First-principles data

FeZn2Al4Ga2 (No. 38); DFT-PBEsol (remark: doubtful: the cell and its end members may not have kept one structure); energy of mixing from FeZn2Al6 and FeZn2Ga6 in the P-62m structure: -5.349 meV/atom